Computed values

NiMn<sub>2</sub>Cl<sub>6</sub> (Pnnm)
functional: r2SCAN+U
maximum local magnetic moment: 4.47 μB
magnetic polarization J: 0.00 T
energy by which FM order is favored over the best competing order: -39.2 meV per magnetic atom

CaTiF<sub>6</sub> (R-3)
functional: r2SCAN meta-GGA
formation enthalpy: -3.91 eV atom⁻¹

LiMgFeF<sub>6</sub> (Pc)
functional: r2SCAN+U
ρ: 3.33 g/cm³
energy relative to the most stable decomposition products: 38 meV atom⁻¹

Ta5B4C2 (Immm)
functional: DFT (PBE)
net spin moment: 0.00 Bohr magnetons per atom

CsZn4SbP2 (P4/mmm, tetragonal)
functional: r2SCAN meta-GGA
cell volume per atom: 23.5 Å³/atom

zinc-blende HgSe
functional: r2SCAN meta-GGA
net spin moment: 0.00 Bohr magnetons per atom

ZrIrGa (P-62m)
functional: DFT (PBE)
bulk elastic modulus: 163 GPa

BaLaFeO<sub>4</sub> (I4mm)
functional: HSE06 hybrid DFT
net spin moment: 0.00 Bohr magnetons per atom

CeCoAs (F-43m)
functional: DFT (PBE)
cell volume per atom: 19.4 Å³/atom

MnO(OH) (Pmn2<sub>1</sub>)
functional: r2SCAN+rVV10
ρ: 4.40 g/cm³
energy relative to the most stable decomposition products: -24 meV atom⁻¹
cohesive energy: 4.62 eV atom⁻¹
observed: MnO(OH) (manganite (γ), P21/c): density 4.3 g/cm³

U<sub>4</sub>ZrN<sub>5</sub> (I4/m)
functional: r2SCAN meta-GGA
cell volume per atom: 14.1 Å³/atom

BaMgMo<sub>2</sub>O<sub>8</sub> (P-3m1)
functional: HSE06 hybrid DFT
cell volume per atom: 16.9 Å³/atom

beta′-MoO<sub>3</sub> (P2<sub>1</sub>/c)
functional: r2SCAN+U
shear modulus: 42.2 GPa
Young's modulus of elasticity: 90.2 GPa

RbMgFeF<sub>6</sub> (Imma)
functional: r2SCAN+U
calculated E<sub>g</sub>: 3.80 eV

Lu<sub>6</sub>VSb<sub>2</sub> (P-62m)
functional: r2SCAN meta-GGA
ρ: 9.54 g/cm³
cohesive energy: 4.53 eV atom⁻¹
N(E<sub>F</sub>): 0.425 per eV per atom

Mn2WO6 (P42/mnm)
functional: r2SCAN+rVV10
formation enthalpy: -2.23 eV atom⁻¹

MnSn<sub>3</sub>S<sub>4</sub> (Pmn2<sub>1</sub>)
functional: r2SCAN meta-GGA
maximum local magnetic moment: 4.01 μB
magnetic polarization J: 0.00 T
energy by which FM order is favored over the best competing order: -369 meV per magnetic atom

Na<sub>4</sub>CuNiS<sub>4</sub> (I222)
functional: r2SCAN meta-GGA
cell volume per atom: 19.8 Å³/atom

Li<sub>2</sub>ZnGeO<sub>4</sub> (I-4)
functional: HSE06 hybrid DFT
calculated minimum vertical gap between the valence and conduction bands: 5.01 eV
ρ: 4.13 g/cm³
energy relative to the most stable decomposition products: 17 meV atom⁻¹

CaCrSb (P4/nmm)
functional: r2SCAN+rVV10
ρ: 4.84 g/cm³
energy relative to the most stable decomposition products: 39 meV atom⁻¹
cohesive energy: 3.61 eV atom⁻¹

SbTeI (C2/m)
functional: optB86b-vdW
ρ: 5.90 g/cm³
energy relative to the most stable decomposition products: 8 meV atom⁻¹
observed: SbTeI (orthorhombic): density 5.96 g/cm³ (X-ray density)

La2OSe2 (P21/c)
functional: HSE06 hybrid DFT
calculated E<sub>g</sub>: 2.97 eV

La<sub>2</sub>CrVO<sub>6</sub> (P2<sub>1</sub>/c)
functional: r2SCAN+rVV10
cell volume per atom: 11.8 Å³/atom

CaGaGe (P6<sub>3</sub>/mmc)
functional: DFT (PBEsol)
net spin moment: 0.00 Bohr magnetons per atom